First-principles data

Cu2InAlO4 (P-3m1), neutral In-on-Al antisite, 32-atom cell
functional: DFT-PBEsol
mean radial displacement of the defect's first coordination shell (positive outward): 0.154 Å
maximum host-atom displacement Δr_max: 0.159 Å

perovskite KNiF3, Vac_{Ni}⁰ center, 40-atom simulation cell
functional: DFT (r2SCAN)
mean radial displacement of the defect's first coordination shell (positive outward): 0.193 Å
maximum host-atom displacement Δr_max: 0.193 Å

CuAu-ordered Ga2PAs, Vac_{As}⁰ center, 32-atom simulation cell
functional: DFT-PBEsol
mean radial displacement of the defect's first coordination shell (positive outward): -0.328 Å
maximum host-atom displacement Δr_max: 0.450 Å

Nb (Im-3m), neutral Nb vacancy, 32-atom cell
functional: DFT (r2SCAN)
mean radial displacement of the defect's first coordination shell (positive outward): -0.158 Å
maximum host-atom displacement Δr_max: 0.158 Å

Pb3CdSe2Te2 (#166), Se_{Pb}⁰ center (next to 6 Se), 32-atom simulation cell
functional: DFT-PBEsol
mean radial displacement of the defect's first coordination shell (positive outward): -0.144 Å
maximum host-atom displacement Δr_max: 0.383 Å

WMo3S8 (#187), W_{Mo}⁰ center (site 1 of 2), 48-atom simulation cell
functional: rVV10
mean radial displacement of the defect's first coordination shell (positive outward): -0.001 Å
maximum host-atom displacement Δr_max: 0.006 Å

InGa3Al2N6 (#8), Al_{Ga}⁰ center (site 1 of 3), 36-atom simulation cell
functional: DFT (r2SCAN)
mean radial displacement of the defect's first coordination shell (positive outward): -0.049 Å
maximum host-atom displacement Δr_max: 0.055 Å

CdHg5Te6 (#157), Cd_{Te}⁰ center (site 2 of 3), 36-atom simulation cell
functional: DFT-PBEsol
mean radial displacement of the defect's first coordination shell (positive outward): -0.005 Å
maximum host-atom displacement Δr_max: 0.148 Å

ScIn2AlO6 (#146), Vac_{Al}⁰ center, 40-atom simulation cell
functional: DFT-PBEsol
mean radial displacement of the defect's first coordination shell (positive outward): 0.211 Å
maximum host-atom displacement Δr_max: 0.272 Å

SrPtGe3 (#107), Vac_{Sr}⁰ center, 25-atom simulation cell
functional: DFT-PBEsol
mean radial displacement of the defect's first coordination shell (positive outward): -0.032 Å
maximum host-atom displacement Δr_max: 0.088 Å

In2Al3Sb5 (Cm), neutral Al-on-Sb antisite (site 5 of 5), 30-atom cell
functional: DFT-PBE
mean radial displacement of the defect's first coordination shell (positive outward): -0.138 Å
maximum host-atom displacement Δr_max: 0.250 Å

SnSi7 (#215), Vac_{Sn}⁰ center, 32-atom simulation cell
functional: DFT (r2SCAN)
mean radial displacement of the defect's first coordination shell (positive outward): -0.238 Å
maximum host-atom displacement Δr_max: 0.238 Å

spinel CdIn2O4 (Fd-3m), neutral In vacancy, 28-atom cell
functional: DFT-PBE
mean radial displacement of the defect's first coordination shell (positive outward): 0.248 Å
maximum host-atom displacement Δr_max: 0.269 Å

YSc2InN4 (#119), Y_{Sc}⁰ center (site 1 of 2), 32-atom simulation cell
functional: DFT-PBEsol
mean radial displacement of the defect's first coordination shell (positive outward): 0.067 Å
maximum host-atom displacement Δr_max: 0.085 Å

CdZn4S5 (#8), Vac_{S}⁰ center (site 1 of 5), 30-atom simulation cell
functional: DFT-PBE
mean radial displacement of the defect's first coordination shell (positive outward): -0.292 Å
maximum host-atom displacement Δr_max: 0.511 Å

KNaH2S2 (#6), Vac_{H}⁰ center (site 2 of 2), 36-atom simulation cell
functional: DFT-PBE
mean radial displacement of the defect's first coordination shell (positive outward): -0.051 Å
maximum host-atom displacement Δr_max: 0.719 Å

BiSbTe2 (#156), Te_{Sb}⁰ center (site 3 of 3), 36-atom simulation cell
functional: DFT (LDA)
mean radial displacement of the defect's first coordination shell (positive outward): 0.102 Å
maximum host-atom displacement Δr_max: 0.105 Å

Ge3C2S2 (P3), neutral Ge vacancy (3-fold site), 28-atom cell
functional: DFT-PBEsol
mean radial displacement of the defect's first coordination shell (positive outward): -0.458 Å

ε-W2C, Vac_{W}⁰ center, 27-atom simulation cell
functional: DFT-PBE
mean radial displacement of the defect's first coordination shell (positive outward): -0.062 Å
maximum host-atom displacement Δr_max: 0.114 Å

Sc4Y2O9 (#146), Vac_{Sc}⁰ center (5-fold site), 60-atom simulation cell
functional: DFT (r2SCAN)
mean radial displacement of the defect's first coordination shell (positive outward): 0.351 Å
maximum host-atom displacement Δr_max: 1.359 Å

zinc-blende SiGe (F-43m), neutral Ge-on-Si antisite, 32-atom cell
functional: DFT-PBEsol
mean radial displacement of the defect's first coordination shell (positive outward): 0.040 Å
maximum host-atom displacement Δr_max: 0.040 Å

Ni3PSn2Cl (#160), Vac_{Sn}⁰ center (7-fold site), 28-atom simulation cell
functional: DFT-PBE
mean radial displacement of the defect's first coordination shell (positive outward): 0.135 Å
maximum host-atom displacement Δr_max: 0.156 Å

InAl2N3 (#156), Vac_{N}⁰ center (site 3 of 6), 36-atom simulation cell
functional: DFT-PBEsol
mean radial displacement of the defect's first coordination shell (positive outward): -0.115 Å
maximum host-atom displacement Δr_max: 0.179 Å

α-Ge3N4, Vac_{N}⁰ center (site 2 of 4), 28-atom simulation cell
functional: DFT (r2SCAN)
mean radial displacement of the defect's first coordination shell (positive outward): -0.084 Å
maximum host-atom displacement Δr_max: 0.088 Å

InGa3S4 (#156), Vac_{S}⁰ center (site 3 of 4), 32-atom simulation cell
functional: PBE+D3(BJ)
mean radial displacement of the defect's first coordination shell (positive outward): -0.162 Å
maximum host-atom displacement Δr_max: 0.164 Å

GeSi5 (#156), Vac_{Ge}⁰ center, 24-atom simulation cell
functional: DFT-PBE
mean radial displacement of the defect's first coordination shell (positive outward): -0.142 Å
maximum host-atom displacement Δr_max: 0.196 Å

Na2AgCuO4 (#6), Vac_{Ag}⁰ center, biaxially strained by +0.5% in the (100) plane (ordered-cell indices), supercell of 32 atoms
functional: DFT-PBE
mean radial displacement of the defect's first coordination shell (positive outward): 0.044 Å
maximum host-atom displacement Δr_max: 0.319 Å

GeSi2O6 (#5), Vac_{Ge}⁰ center, 36-atom simulation cell
functional: DFT-PBEsol
mean radial displacement of the defect's first coordination shell (positive outward): -0.161 Å
maximum host-atom displacement Δr_max: 0.343 Å

TaAs (#109), Ta_{As}⁰ center, 36-atom simulation cell
functional: DFT-PBEsol
mean radial displacement of the defect's first coordination shell (positive outward): 0.065 Å
maximum host-atom displacement Δr_max: 0.213 Å

anticotunnite Rb2S, Vac_{S}⁰ center, 24-atom simulation cell
functional: DFT-PBEsol
mean radial displacement of the defect's first coordination shell (positive outward): 0.103 Å
maximum host-atom displacement Δr_max: 0.224 Å

InSnPBr (#160), Vac_{Sn}⁰ center, 28-atom simulation cell
functional: DFT-PBEsol
mean radial displacement of the defect's first coordination shell (positive outward): 0.225 Å
maximum host-atom displacement Δr_max: 0.227 Å

Pb2SSe (#166), Vac_{Pb}⁰ center, 28-atom simulation cell
functional: DFT-PBEsol
mean radial displacement of the defect's first coordination shell (positive outward): 0.119 Å
maximum host-atom displacement Δr_max: 0.178 Å